Computed values

F-43m InAs(110) on P6/mmm Li3N(10-10) was studied in r2SCAN+rVV10, where its work of separation W_sep equals 0.772 J m⁻², its minimum atom–atom distance between film and substrate equals 2.19 Å and its interface dipole Δ equals 1.57 eV.

Within r2SCAN+rVV10, Pbam PbZrO3(001) with a P4/mmm TiAl(110) overlayer, coincidence cell 2 (remark: this method failed a lab check: work of separation) is found to have a work of separation W_sep of 1.98 J m⁻².

Within r2SCAN+rVV10, Fm-3m ScAs(100) on Fm-3m Au(100) is found to have a work of separation W_sep of 1.65 J m⁻², a minimum atom–atom distance between film and substrate of 2.52 Å and a work function of ScAs minus that of Au of -0.791 eV.

F-43m GaAs(110) with a Pnma Ca3AsN(100) overlayer was studied in r2SCAN+rVV10, where its work of separation W_sep equals 1.30 J m⁻², its minimum atom–atom distance between film and substrate equals 1.87 Å and its interface dipole Δ equals -3.25 eV.

Fm-3m SrS(100) with a P42/mnm GeO2(100) overlayer was studied in r2SCAN+rVV10, where its work of separation W_sep equals 0.710 J m⁻², its minimum atom–atom distance between film and substrate equals 2.40 Å and its interface dipole Δ equals 2.95 eV.

Within r2SCAN+rVV10, F-43m InP(110) with an I-42d CuGaS2(110) overlayer is found to have a work of separation W_sep of 0.569 J m⁻², a minimum atom–atom distance between film and substrate of 2.18 Å and an interface dipole Δ of 0.198 eV.

P-4m2 InGaP2(100) [zincblende (110)] with a Cc Cu2GeSe3(010) overlayer was studied in r2SCAN+rVV10, where its work of separation W_sep equals 1.52 J m⁻², its minimum atom–atom distance between film and substrate equals 2.22 Å and its interface dipole Δ equals 0.225 eV.

Within r2SCAN+rVV10, Pmc21 ScAlN2(010) [wurtzite (10-10)] on Fddd Ag2SeO4(011) is found to have a work of separation W_sep of 1.88 J m⁻², a minimum atom–atom distance between film and substrate of 2.10 Å and an interface dipole Δ of -1.44 eV.

Within r2SCAN+rVV10, P-1 Ca2V2O7(001) with a Cmcm NbB(001) overlayer (remark: this method failed a lab check: work of separation) is found to have a work of separation W_sep of 2.02 J m⁻².

P-6m2 TaN(11-20) with a Fm-3m Pt(111) overlayer, coincidence cell 3 was studied in r2SCAN+rVV10, where its work of separation W_sep equals 4.36 J m⁻², its minimum atom–atom distance between film and substrate equals 2.06 Å and its work function of Pt minus that of TaN equals 1.15 eV.

Fddd Sc2Te3(001) on Ama2 Sr2SnS4(100), fit 2 was studied in r2SCAN+rVV10, where its work of separation W_sep equals 0.693 J m⁻², its minimum atom–atom distance between film and substrate equals 2.45 Å and its interface dipole Δ equals 1.18 eV.

P63/mmc Mg(0001) on P6/mmm NbB2(10-11) was studied in r2SCAN+rVV10, where its work of separation W_sep equals 2.00 J m⁻², its minimum atom–atom distance between film and substrate equals 2.33 Å and its work function of Mg minus that of NbB2 equals -0.542 eV.

Within r2SCAN+rVV10, I41/a ZrGeO4(001) with an Im-3m Ta(110) overlayer, coincidence cell 2 (remark: this method failed a lab check: work of separation) is found to have a work of separation W_sep of 3.07 J m⁻².

Within r2SCAN+rVV10, In(101) on ZrO2(−111) (baddeleyite structure) (remark: this method failed a lab check: a work of adhesion's change between two substrates) is found to have a work of separation W_sep of 0.570 J m⁻², a work of adhesion W_ad (at most 2γ_metal) of 0.572 J m⁻² and a contact angle θ of 83.8 °.

P4mm BaTiO3(100) with a P-3m1 Ni2In3(01-11) overlayer was studied in r2SCAN+rVV10 (remark: this method failed a lab check: work of separation), where its work of separation W_sep equals 1.07 J m⁻².

Within r2SCAN+rVV10, Im-3m V(110) with a Fd-3m YNi2(110) overlayer, coincidence cell 2 is found to have a work of separation W_sep of 4.35 J m⁻², a minimum atom–atom distance between film and substrate of 2.19 Å and a work function of YNi2 minus that of V of -0.858 eV.